wurtzite gallium nitride, substitutional Cd on the Ga site neighboring substitutional Zn on the Ga site, μ_tot(q = -1) = 1 μB, μ_tot(q = -2) = 0 μB, q = -2 in a metastable atomic configuration | HISS + one-dimensional multiphonon theory with HSE06 coupling (remark: the pair isn't bound at some charges; from an extrapolated curve; other routes probably dominate; such values missed their lab check badly, and real capture can be far faster) | direct nonradiative multiphonon hole capture cross section at room temperature, initial charge state -2: 7.6e-18 cm²